First-principles data

When cubic LaPd3(110) on rhombohedral CaGa2As2(11-20) is calculated with r2SCAN+rVV10 with HSE06 band edges (remark: this method failed a lab check: a barrier's change between two metals on one substrate), the Schottky barrier height for electrons is 0.87 eV and the Schottky barrier height for holes is -0.47 eV.